ordered W0.5Mo0.5Ge0.5Si1.5 (P21/m, No. 11), neutral Si antisite on the W site (Si_W), 24-atom simulation cell, with respect to the elemental phases / PBE / formation energy: 4.33 eV
GeSi3 (P2/m), neutral Si vacancy (next to 4 Si), 32-atom cell, Si-rich / LDA (remark: doubtful: it includes the strain energy of another functional's geometry) / formation energy: 3.34 eV
L10 PtPd (P4/mmm, No. 123), neutral Pd monovacancy (V_Pd), biaxially strained by -0.5% in the (001) plane, supercell of 32 atoms, palladium-rich / PET-MAD-S 1.6 (machine-learned potential) / formation energy: 1.01 eV
Co2CrSi (Fm-3m), neutral Cr-on-Co antisite, 32-atom cell, from the pure elements / PBE (remark: doubtful: it includes the strain energy of another functional's geometry) / formation energy: 0.21 eV